Calculated properties

GeSn4SiN8 (#6) by PBEsol => average volume per atom 14.7 Å³ per atom